Computed values

Calculations on a (101)-oriented surface of YAuIn2 (space group I4/mmm) with r²SCAN yield a work function of 3.70 eV.
Calculations on DyPt2Si2 (space group I4/mmm) with r²SCAN+rVV10 yield a highest plasma frequency of any direction of 6.05 eV and a difference between the highest and the lowest plasma frequency of 1.24 eV.
With r²SCAN, at 300 K with vibrations, we obtain for CuInSnSe4 (space group I-4) a volume at 300 K with vibrations by r2SCAN of 27.36 Å³ per atom.
Calculations on TaVO4 (space group I41md) with HSE yield a calculated least direct gap of 2.81 eV.
With r²SCAN, we obtain for a (110)-oriented surface of NiPdSi2 (space group Pmc21) (without spin polarization) a work function of 4.78 eV.
Calculations on Rh2WO6 (space group P42/mnm) (temperature: 300) with Boltzmann equation in the hybrid HSE06 yield a mean lattice thermal conductivity at 300 K by the Boltzmann equation in HSE06 of 20.42 W/(m K), a lattice thermal conductivity in its worst direction at 300 K by the Boltzmann equation in HSE06 of 16.20 W/(m K), a ratio of the best direction's lattice thermal conductivity to the worst's at 300 K by the Boltzmann equation in HSE06 of 1.39 and a mean width of the phonons, as a share of their frequency, at 300 K by the Boltzmann equation in HSE06 of 0.96 %.
With r²SCAN, we obtain for B20 RuGe a shear modulus of 90 GPa and a Young's modulus of 232 GPa.
With r²SCAN, for the best-conducting or the mean polarisation, we obtain for NbSe5 (space group C2/m) (remark: above a zero of ε1 at 7.75 eV that is too damped to count) an energy of the lowest plasmon for the best-conducting or the mean polarisation of 19.87 eV.
With GGA-PBEsol, we obtain for Sc3InO (space group Pm-3m) a phonon-limited resistivity at 300 K of 26.1 μΩ cm.
Calculations on Sr3Au4Ge4 (space group Immm) with the Boltzmann equation for a metal (on r²SCAN's electron-phonon coupling, with PBEsol's spin-orbit correction) yield a mean free path of electrons at 300 K in r2SCAN, with any correction for spin-orbit coupling of 3.4 nm, a phonon-limited resistivity at 300 K of 63.58 μΩ cm, a resistivity at 300 K of a square wire 8 nm wide in r2SCAN, with any correction for spin-orbit coupling of 63.5 μΩ cm, a Drude lifetime of the electrons at 300 K in r2SCAN, with any correction for spin-orbit coupling of 5.7 fs, a ratio of the highest to the lowest resistivity by direction in r2SCAN, with any correction for spin-orbit coupling of 1.95 and a phonon-limited resistivity at 300 K along the best direction in r2SCAN, with any correction for spin-orbit coupling of 48.71 μΩ cm.
Calculations on Hf2Ge (space group I4/mcm) with r²SCAN yield a density of 12.43 g/cm³, an energy above competing phases of -54 meV/atom, a cohesive energy of 6.31 eV/atom and a states at Fermi level of 0.37 per eV per atom.
With r²SCAN, we obtain for a (101)-oriented surface of Ba2Ag3InSn4 (space group P-4m2) a surface energy of 0.63 J/m².
Measurements on CdTe (F-43m) find a band gap of 1.5 eV (bulk). With HSE, we obtain for zincblende cadmium telluride a calculated least direct gap of 1.56 eV.
Calculations on scandium tellurate (Sc2TeO6) (space group P321) with HSE yield a volume of 11.8 Å³ per atom.
Calculations on ScInTe3 (space group Cmc21) with r²SCAN+rVV10 yield a formation energy of -0.91 eV per atom.
With r²SCAN, we obtain for Zr4Zn2O (space group P4/mmm) (spin-orbit: if heavy) a resistivity at 300 K of a square wire 8 nm wide in r2SCAN, with any correction for spin-orbit coupling of 52.8 μΩ cm.